Simulation summary

harmonic transition-state theory on optB88-vdW//rev-vdW-DF2 gives the reaction cyclo[CH2CHCHCHCHCH]* → C6H6* + H* on Ir(100) (remark: the same calculation in rev-vdW-DF2 missed its lab check on barriers) a lg(k_fwd/s⁻¹) at 200 °C of 7.1, a lg(k_fwd/s⁻¹) at 300 °C of 8.2, a lg(k_fwd/s⁻¹) at 400 °C of 9.0 and a base-10 logarithm of the per-site reverse rate constant in s⁻¹ at 300 °C and unit coverages of 1.4.
harmonic transition-state theory on optB88-vdW//rev-vdW-DF2 gives the reaction Al(EtCp)Cl* → AlCl* + (EtCp)* on Al/Ru-terminated RuAl(110) (remark: the same calculation in rev-vdW-DF2 missed its lab check on barriers; an adsorbate's ring lies on the surface, and has nearly left its metal) a lg(k_fwd/s⁻¹) at 200 °C of 11.7, a lg(k_fwd/s⁻¹) at 300 °C of 11.9 and a lg(k_fwd/s⁻¹) at 400 °C of 12.0.
harmonic transition-state theory on RPBE//rev-vdW-DF2 gives the surface reaction CH3CH2I_ads → CH2CH2I_ads + H_ads on Mo(110) with 10.7 × 10¹⁴ cm⁻² of preadsorbed O (slab area 1.12 × 10⁻¹⁴ cm² per cell) (remark: the layer has a lower arrangement that the search missed; the barrier may be too high, as the path starts above the reactants' lowest state; the layer rearranges into a higher form than its reference, and a lower one may exist; further bonds break past the saddle) a lg(k_fwd/s⁻¹) at 200 °C of -3.7, a lg(k_fwd/s⁻¹) at 300 °C of -1.0 and a lg(k_fwd/s⁻¹) at 400 °C of 0.9.
harmonic transition-state theory on optB88-vdW//rev-vdW-DF2 gives the reaction Zr(N(CH3)2)3(Cp)* + H* → Zr(N(CH3)2)2(Cp)* + HN(CH3)2* on Si-terminated ZrSi2(021) (axes c < a < b) (remark: the same calculation in rev-vdW-DF2 missed its lab check on barriers; the saddle is only one stage's, and another may be higher; DFT didn't follow the whole path) a log10 of the forward reaction rate per site in s⁻¹ at unit coverages and 200 °C of -3.8, a log10 of the forward reaction rate per site in s⁻¹ at unit coverages and 300 °C of -1.1, a log10 of the forward reaction rate per site in s⁻¹ at unit coverages and 400 °C of 0.8 and a base-10 logarithm of the per-site reverse rate constant in s⁻¹ at 300 °C and unit coverages of -6.3.
harmonic transition-state theory on optB88-vdW//rev-vdW-DF2 gives the reaction Al(CH3)* + H* → Al* + CH4* on Al-terminated D023-ZrAl3(110) (remark: the same calculation in rev-vdW-DF2 missed its lab check on barriers) a log10 of the forward reaction rate per site in s⁻¹ at unit coverages and 200 °C of -7.7, a log10 of the forward reaction rate per site in s⁻¹ at unit coverages and 300 °C of -4.1, a log10 of the forward reaction rate per site in s⁻¹ at unit coverages and 400 °C of -1.5 and a base-10 logarithm of the per-site reverse rate constant in s⁻¹ at 300 °C and unit coverages of -5.1.
harmonic transition-state theory on rev-vdW-DF2 predicts that the reaction Rh(EtCp)(CO)2* → Rh(cyclo[C(CHCH3)CHCHCHCH])(CO)2* + H* on Rh(111) precovered with 10.2 H per nm² (1.57 nm² cell) (remark: this method missed its lab check on clean surfaces' barriers; may be too fast, as any rise to the separated fragments isn't counted) has a lg(k_fwd/s⁻¹) at 200 °C of 8.3, a lg(k_fwd/s⁻¹) at 300 °C of 9.1, a lg(k_fwd/s⁻¹) at 400 °C of 9.6 and a log10(s_r) at 300 °C, with s_r the reactive sticking coefficient without blocking by the layer of 0.0.
harmonic transition-state theory on RPBE//rev-vdW-DF2 predicts that CH3OH* → CH3O* + H* on the Al-terminated NiAl(100) surface has a lg(k_fwd/s⁻¹) at 200 °C of 11.2, a lg(k_fwd/s⁻¹) at 300 °C of 11.5, a lg(k_fwd/s⁻¹) at 400 °C of 11.8, a base-10 logarithm of the per-site reverse rate constant in s⁻¹ at 300 °C and unit coverages of -1.0 and a log₁₀ of the surface reaction probability per collision from the gas phase at 300 °C of -0.7.
harmonic transition-state theory on RPBE//rev-vdW-DF2 predicts that scission of surface-bound CHCHCCCH into surface-bound C2H2 and CHCC on the Co/Si termination of CoSi2(110) (remark: the surface itself rearranges) has a lg(k_fwd/s⁻¹) at 200 °C of -2.6, a lg(k_fwd/s⁻¹) at 300 °C of 0.3 and a lg(k_fwd/s⁻¹) at 400 °C of 2.3.
harmonic transition-state theory on optB88-vdW//rev-vdW-DF2 gives the reaction Ru(cymene)(tmm)* → Ru(cyclo[C(C(CH3)2)CHCHC(CH3)CHCH])(tmm)* + H* on Ru(0001) precovered with 5.0 O per nm² (1.59 nm² cell, cymene: p-cymene, tmm: trimethylenemethane) (remark: the same calculation in rev-vdW-DF2 missed its lab check on clean surfaces' barriers; may be too fast, as any rise to the separated fragments isn't counted) a lg(k_fwd/s⁻¹) at 200 °C of 6.5, a lg(k_fwd/s⁻¹) at 300 °C of 7.7 and a lg(k_fwd/s⁻¹) at 400 °C of 8.6.
harmonic transition-state theory on rev-vdW-DF2 gives the reaction SiH3Cl* → SiH3* + Cl* on Si-terminated MnP-type RhSi(011) (axes b < a < c) precovered with 12.6 Si per nm² (1.58 nm² cell) (remark: this method missed its lab check on clean surfaces' barriers; the search may have missed a lower arrangement of the layer) a lg(k_fwd/s⁻¹) at 200 °C of 6.8, a lg(k_fwd/s⁻¹) at 300 °C of 7.6, a lg(k_fwd/s⁻¹) at 400 °C of 8.2 and a log₁₀ of the surface reaction probability per collision from the gas phase at 300 °C of -4.6.
harmonic transition-state theory on RPBE//rev-vdW-DF2 predicts that the surface reaction HN(CH3)2_ads → N(CH3)2_ads + H_ads on NiSi(010) terminated by both Ni and Si atoms (axis convention b < a < c) has a lg(k_fwd/s⁻¹) at 200 °C of 7.4, a lg(k_fwd/s⁻¹) at 300 °C of 8.4, a lg(k_fwd/s⁻¹) at 400 °C of 9.1, a base-10 logarithm of the per-site reverse rate constant in s⁻¹ at 300 °C and unit coverages of 7.4 and a log₁₀ of the surface reaction probability per collision from the gas phase at 300 °C of -4.8.
harmonic transition-state theory on optB88-vdW//rev-vdW-DF2 predicts that the elementary step AlCl3F* → AlCl3* + F* on the F-precovered (8.6 per nm²) Al-terminated Al3Ta(110) surface (slab area 1.4 × 10⁻¹⁴ cm² per cell) (remark: the same calculation in rev-vdW-DF2 missed its lab check on clean surfaces' barriers; the surface itself rearranges; an adsorbed state may be short-lived; only an estimate, as no saddle converged; may be too fast, as any rise to the separated fragments isn't counted) has a lg(k_fwd/s⁻¹) at 200 °C of -6.4, a lg(k_fwd/s⁻¹) at 300 °C of -2.9 and a lg(k_fwd/s⁻¹) at 400 °C of -0.5.
harmonic transition-state theory on optB88-vdW//rev-vdW-DF2 predicts that O loss from WOF4* to give WF4* and O* on the Si-terminated (112) facet of tetragonal-phase WSi2 already carrying 5.6 I adatoms per nm² (slab area 1.24 × 10⁻¹⁴ cm² per cell) (remark: the same calculation in rev-vdW-DF2 missed its lab check on clean surfaces' barriers; the surface itself rearranges; the layer has a lower arrangement that the search missed; the layer rearranges into a higher form than its reference, and a lower one may exist; may include a further rebuilding of the surface; DFT didn't follow the whole path; may be too fast, as any rise to the separated fragments isn't counted) has a lg(k_fwd/s⁻¹) at 200 °C of -14.6, a lg(k_fwd/s⁻¹) at 300 °C of -10.0 and a lg(k_fwd/s⁻¹) at 400 °C of -6.7.
harmonic transition-state theory on rev-vdW-DF2 predicts that the reaction Cu(iPr-amd)* → Cu(CH3CH(CH2)NC(CH3)NCH(CH3)CH3)* + H* on Al-terminated θ-CuAl2(001) precovered with 5.5 C2H5 per nm² (1.83 nm² cell, iPr-amd: N,N'-diisopropylacetamidinate) (remark: this method missed its lab check on clean surfaces' barriers; the surface itself rearranges; the layer rearranges into a higher form than its reference, and a lower one may exist; an adsorbed state may be short-lived; may be too fast, as any rise to the separated fragments isn't counted) has a lg(k_fwd/s⁻¹) at 200 °C of -6.6, a lg(k_fwd/s⁻¹) at 300 °C of -3.2 and a lg(k_fwd/s⁻¹) at 400 °C of -0.9.
harmonic transition-state theory on rev-vdW-DF2 predicts that the dissociation of adsorbed Ti(CH3CH(CH3)O) into adsorbed Ti and adsorbed CH3CH(CH3)O on Si/Ti-terminated Ti5Si3(0001) (remark: this method missed its lab check on barriers; the program warned about an electronic state) has a lg(k_fwd/s⁻¹) at 200 °C of 5.2, a lg(k_fwd/s⁻¹) at 300 °C of 6.5, a lg(k_fwd/s⁻¹) at 400 °C of 7.4 and a base-10 logarithm of the per-site reverse rate constant in s⁻¹ at 300 °C and unit coverages of 2.2.
harmonic transition-state theory on RPBE//rev-vdW-DF2 gives the decomposition of surface-bound CFO to surface-bound CO and fluorine adatom on Pt(111) a lg(k_fwd/s⁻¹) at 200 °C of 8.6, a lg(k_fwd/s⁻¹) at 300 °C of 9.3, a lg(k_fwd/s⁻¹) at 400 °C of 9.8 and a base-10 logarithm of the per-site reverse rate constant in s⁻¹ at 300 °C and unit coverages of 8.6.
harmonic transition-state theory on r2SCAN+rVV10//rev-vdW-DF2 gives the reaction Al(CH3)3I* + Cu* → Al(CH3)2I* + Cu(CH3)* on Cu(111) (remark: the same calculation in rev-vdW-DF2 missed its lab check on barriers; an adsorbate has partly split; the path may rise further; only an estimate, as no saddle converged) a log10 of the forward reaction rate per site in s⁻¹ at unit coverages and 200 °C of 7.7, a log10 of the forward reaction rate per site in s⁻¹ at unit coverages and 300 °C of 8.2 and a log10 of the forward reaction rate per site in s⁻¹ at unit coverages and 400 °C of 8.6.
harmonic transition-state theory on optB88-vdW//rev-vdW-DF2 gives the TaF* → Ta* + F* elementary step on the (10-12) facet of TaSi2 (Si termination, 2.6 SiCl/nm² precoverage) (slab area 1.53 × 10⁻¹⁴ cm² per cell) (remark: the same calculation in rev-vdW-DF2 missed its lab check on clean surfaces' barriers) a lg(k_fwd/s⁻¹) at 200 °C of -4.6, a lg(k_fwd/s⁻¹) at 300 °C of -1.6, a lg(k_fwd/s⁻¹) at 400 °C of 0.4 and a base-10 logarithm of the per-site reverse rate constant in s⁻¹ at 300 °C and unit coverages of 10.8.
harmonic transition-state theory on RPBE//rev-vdW-DF2 gives the surface reaction MoO2Cl2* → MoOCl2* + O* on silicon-terminated Mo3Si(110) precovered with 7.4 CH3/nm² (slab area 1.35 × 10⁻¹⁴ cm² per cell) (remark: the surface itself rearranges; the layer rearranges into a higher form than its reference, and a lower one may exist; the layer has a lower arrangement that the search missed; the barrier may be far too high, as the path may not begin at the reactant's lowest pose; the barrier may be far too high, as the top wasn't joined to the reactant; no saddle, as the path falls straight to the products; may be too fast, as any rise to the separated fragments isn't counted; the reactant is unbound in this method, so this means little) a lg(k_fwd/s⁻¹) at 200 °C of 4.9, a lg(k_fwd/s⁻¹) at 300 °C of 6.2 and a lg(k_fwd/s⁻¹) at 400 °C of 7.2.
harmonic transition-state theory on optB88-vdW//rev-vdW-DF2 predicts that the reaction HiPr-amd* → iPr-amd* + H* on Al/Cu-terminated η2-CuAl(001) (axes b < c < a) (HiPr-amd: N,N'-diisopropylacetamidine, iPr-amd: N,N'-diisopropylacetamidinate) (remark: the same calculation in rev-vdW-DF2 missed its lab check on barriers; the barrier may be far too high, as the path may not begin at the reactant's lowest pose) has a lg(k_fwd/s⁻¹) at 200 °C of 4.3, a lg(k_fwd/s⁻¹) at 300 °C of 6.1, a lg(k_fwd/s⁻¹) at 400 °C of 7.3, a base-10 logarithm of the per-site reverse rate constant in s⁻¹ at 300 °C and unit coverages of 0.0 and a log₁₀ of the surface reaction probability per collision from the gas phase at 300 °C of 0.0.
harmonic transition-state theory on rev-vdW-DF2 predicts that the formation of SiCH3* and an adsorbed fluorine atom from SiFCH3* on silicon-terminated C49-type TiSi2(021) (Miller indices for a < c < b) (remark: this method missed its lab check on barriers) has a lg(k_fwd/s⁻¹) at 200 °C of 6.6, a lg(k_fwd/s⁻¹) at 300 °C of 7.6, a lg(k_fwd/s⁻¹) at 400 °C of 8.4 and a base-10 logarithm of the per-site reverse rate constant in s⁻¹ at 300 °C and unit coverages of 5.7.
harmonic transition-state theory on rev-vdW-DF2 predicts that hydrogen transfer from cyclo[CH2CH2CH2CH2CH2]* to the mixed Mo–Si-terminated tetragonal MoSi2(110) surface, giving cyclo[CH2CH2CH2CH2CH]* + H* (remark: this method missed its lab check on barriers) has a lg(k_fwd/s⁻¹) at 200 °C of 3.1, a lg(k_fwd/s⁻¹) at 300 °C of 4.7, a lg(k_fwd/s⁻¹) at 400 °C of 5.8, a base-10 logarithm of the per-site reverse rate constant in s⁻¹ at 300 °C and unit coverages of 7.1 and a log₁₀ of the surface reaction probability per collision from the gas phase at 300 °C of -6.1.
harmonic transition-state theory on r2SCAN+rVV10//rev-vdW-DF2 predicts that the reaction Pt(CH3)3(Cp)* → Pt(CH3)3* + (Cp)* on Si-terminated PtSi(011) (axes b < a < c) precovered with 17.7 Pt per nm² (1.58 nm² cell) (remark: the same calculation in rev-vdW-DF2 missed its lab check on clean surfaces' barriers; an adsorbed state may be short-lived; the barrier may be far too high, as the path may not begin at the reactant's lowest pose; the surface itself rearranges; may be too fast, as any rise to the separated fragments isn't counted) has a lg(k_fwd/s⁻¹) at 200 °C of 7.5, a lg(k_fwd/s⁻¹) at 300 °C of 8.3 and a lg(k_fwd/s⁻¹) at 400 °C of 8.8.
harmonic transition-state theory on r2SCAN+rVV10//rev-vdW-DF2 gives Al(CH3)2Cl* dissociating to Al(CH3)2* + Cl* on Al/Sc-terminated Al3Sc(111) at 2.5 acac/nm² (2.03 nm² cell, acac: acetylacetonate) (remark: the same calculation in rev-vdW-DF2 missed its lab check on clean surfaces' barriers; the barrier may be too high, as the path starts above the reactants' lowest state; may be too fast, as any rise to the separated fragments isn't counted) a lg(k_fwd/s⁻¹) at 200 °C of 1.7, a lg(k_fwd/s⁻¹) at 300 °C of 3.5, a lg(k_fwd/s⁻¹) at 400 °C of 4.8 and a log10(s_r) at 300 °C, with s_r the reactive sticking coefficient without blocking by the layer of -4.0.